DFT results

[PET-MAD-S 1.6+D3(BJ) (machine-learned potential)] MgCdHg2Te4 [I-42m, #121]: formation enthalpy = -0.49 eV atom⁻¹
[r2SCAN meta-GGA] Sr4Zn2N2AsP [Pm, #6]: formation enthalpy = -1.00 eV atom⁻¹
[r2SCAN meta-GGA] CuCd2GaS4 [I-42m, #121]: formation enthalpy = -0.73 eV atom⁻¹
[PET-OMat-S (machine-learned potential)] Mg4Co [Ibam, #72]: formation enthalpy = 0.06 eV atom⁻¹
[r2SCAN+D3(BJ)] Sc3SbSe2Te4 [Pm, #6]: formation enthalpy = -1.24 eV atom⁻¹
[r2SCAN meta-GGA] Sr2Ir [I4/mcm]: formation enthalpy = -0.12 eV atom⁻¹
[r2SCAN+rVV10] CoGe [P63/mmc], started as P63/mmc: formation enthalpy = -0.03 eV atom⁻¹
[DFT (PBEsol)] In2Al6N5As3 [P3m1, #156]: formation enthalpy = -0.58 eV atom⁻¹